{"compound": "hydroxylated monoclinic HfO2(-111), with 2.3 terminal OH and 2.3 bridging OH per nm²", "system": "surface Hf atom (bonded to 6 O, and to O of the adsorbate; 1.5 Å below the adsorbate-free surface's top heavy atom; one of 2 alike) beside intact adsorbed Ti(OiPr)4, coverage 0.57 per nm²", "method": "r2SCAN ΔSCF on r2SCAN+rVV10 geometries", "remark": "its lab check passed, but had no case like this; its calibration, in a metal, may not carry over; less sure for a transition metal in a compound", "Hf 4f7/2 binding energy (referenced to the vacuum level of the adsorbate-free surface, calibrated to one measured line) [eV]": 21.30}
{"compound": "hydroxyl-terminated monoclinic ZrO2 (-111) (terminal OH: 2.3 nm⁻², bridging OH: 2.3 nm⁻², H2O: 2.3 nm⁻²)", "system": "Hf atom (in C9H24HfN3; bonded to 3 N, and to 3 O of the surface) of the adsorbed product of the step O-H* + Hf(NEtMe)4 → O-Hf(NEtMe)3* + HNEtMe, coverage 0.75 per nm²", "method": "HSE06 ΔSCF on r2SCAN+rVV10 geometries", "remark": "its lab check passed, but had no case like this; its calibration, in a metal, may not carry over; the product may have lower forms; less sure for a transition metal in a compound", "Hf 4f7/2 binding energy (referenced to the vacuum level of the adsorbate-free surface, calibrated to one measured line) [eV]": 20.51}
{"compound": "Ru(0001)-(2×2) with 0.25 ML of O in hcp sites", "system": "Hf atom (bonded to 4 N, and to O of the surface) of intact adsorbed Hf(NEt2)4, coverage 0.57 per nm²", "method": "PBEsol ΔSCF on r2SCAN+rVV10 geometries", "remark": "its lab check passed, but had no case like this; its calibration, in a metal, may not carry over; less sure for a transition metal in a compound", "binding energy of the Hf 4f7/2 photoemission line (zero at the Fermi level, calibrated using one measured line) [eV]": 14.98}
{"compound": "a-SiO2 terminated by OSi(CH3)3 (2.1 nm⁻²) and OH (2.1 nm⁻²)", "system": "Hf atom (bonded to 4 F, and to 2 O of the surface) of intact adsorbed HfF4, coverage 0.69 per nm²", "method": "PBEsol ΔSCF on r2SCAN+rVV10 geometries", "remark": "its lab check passed, but had no case like this; one small patch, and a learned potential made the glass; the surface is metastable, as it has a lower form; its calibration, in a metal, may not carry over; less sure for a transition metal in a compound", "Hf 4f7/2 binding energy (referenced to the vacuum level of the adsorbate-free surface, calibrated to one measured line) [eV]": 22.10}